Simulation summary

crystal & symmetry & theory & mixing energy relative to SrPb4Se5 and SrPb4S5 in the Immm structure [meV atom⁻¹] \\
\hline
SrPb4Se2S3 & Immm & BEEF-vdW & 16.83 \\